Calculated properties

* La2NH (space group R-3m): r2SCAN current spin polarization (I_maj − I_min)/(I_maj + I_min) 0.0 %
* Y2Ru2I (space group P63/mmc): r2SCAN+rVV10 current spin polarization (I_maj − I_min)/(I_maj + I_min) 4 %, root mean square Fermi velocity 3.39 10⁵ m/s, ωp,min over all directions 1.03 eV, product of bulk resistivity and electron mean free path 25.6 10⁻¹⁶ Ω m², best-axis ρλ product 18.1 10⁻¹⁶ Ω m², resistivity times electron mean free path along the axis where the product is largest 149.4 10⁻¹⁶ Ω m²
* monoclinic Rh3Ru3Ge8 (space group No. 5): PBEsol current spin polarization (I_maj − I_min)/(I_maj + I_min) 0.0 %
* monoclinic IrY4I5 (space group No. 12): PBEsol current spin polarization (I_maj − I_min)/(I_maj + I_min) 0.0 %, maximum-to-median ratio of the three principal plasma frequencies 1.7
* tetragonal Hg3Sr (space group No. 127): r2SCAN+rVV10 current spin polarization (I_maj − I_min)/(I_maj + I_min) 0.0 %, root mean square Fermi velocity 7.41 10⁵ m/s, ωp,min over all directions 4.69 eV, product of bulk resistivity and electron mean free path 14.8 10⁻¹⁶ Ω m², best-axis ρλ product 12.0 10⁻¹⁶ Ω m², resistivity times electron mean free path along the axis where the product is largest 16.8 10⁻¹⁶ Ω m²
* ScZr3Cd4 (space group I4/mmm): r2SCAN current spin polarization (I_maj − I_min)/(I_maj + I_min) 0.0 %, ωp,min over all directions 1.37 eV, ωp (maximum over directions) 2.02 eV, product of bulk resistivity and electron mean free path 42.4 10⁻¹⁶ Ω m², best-axis ρλ product 35.2 10⁻¹⁶ Ω m², resistivity times electron mean free path along the axis where the product is largest 71.8 10⁻¹⁶ Ω m²
* tetragonal Cu2CaGe2 (space group No. 139): r2SCAN current spin polarization (I_maj − I_min)/(I_maj + I_min) 0.0 %
* tetragonal MoNb4Sb4 (space group No. 87): r2SCAN current spin polarization (I_maj − I_min)/(I_maj + I_min) 0.0 %, ωp,min over all directions 1.64 eV, ωp (maximum over directions) 2.67 eV, product of bulk resistivity and electron mean free path 31.0 10⁻¹⁶ Ω m², best-axis ρλ product 25.0 10⁻¹⁶ Ω m², resistivity times electron mean free path along the axis where the product is largest 59.4 10⁻¹⁶ Ω m²
* LiSc3O4 (space group I4/mmm): r2SCAN current spin polarization (I_maj − I_min)/(I_maj + I_min) 0.0 %, ωp,min over all directions 3.73 eV, ωp (maximum over directions) 5.67 eV, product of bulk resistivity and electron mean free path 11.9 10⁻¹⁶ Ω m², best-axis ρλ product 9.9 10⁻¹⁶ Ω m², resistivity times electron mean free path along the axis where the product is largest 20.2 10⁻¹⁶ Ω m²
* Zr2PCl2 (space group R-3m): r2SCAN+rVV10 current spin polarization (I_maj − I_min)/(I_maj + I_min) 0.0 %, root mean square Fermi velocity 7.54 10⁵ m/s, ωp,min over all directions 0.45 eV, product of bulk resistivity and electron mean free path 20.5 10⁻¹⁶ Ω m², best-axis ρλ product 13.7 10⁻¹⁶ Ω m², ωp (maximum over directions) 5.31 eV
* shandite (Pb2Ni3S2): r2SCAN current spin polarization (I_maj − I_min)/(I_maj + I_min) 0.0 %, ωp,min over all directions 1.91 eV, ωp (maximum over directions) 2.11 eV, product of bulk resistivity and electron mean free path 34.4 10⁻¹⁶ Ω m², best-axis ρλ product 31.7 10⁻¹⁶ Ω m², resistivity times electron mean free path along the axis where the product is largest 41.6 10⁻¹⁶ Ω m²
* orthorhombic Ba2NaO (space group No. 67): r2SCAN+rVV10 current spin polarization (I_maj − I_min)/(I_maj + I_min) 0.0 %